Simulation summary

- Fe2CrTi3(PO4)6 [P1, No. 1]: r2SCAN+U elastic constant (C44) 62.6 GPa, elastic constant (C55) 53.2 GPa, elastic constant (C66) 57.2 GPa, elastic constant (C14) 4.3 GPa, elastic constant (C15) -0.5 GPa, elastic constant (C16) -3.6 GPa
- Hf6NiRh5 [Immm, No. 71]: r²SCAN reflectance (450 nm) 33 %, reflectance (550 nm) 40 %, reflectance (633 nm) 53 %, reflectance (650 nm) 56 %
- Ti4PN2 [Cmcm]: r²SCAN volume 11.8 Å³/atom
- LaY5N6 [C2/m, No. 12]: HSE06 calculated least direct gap 1.27 eV, calculated band gap with spin-orbit coupling 1.07 eV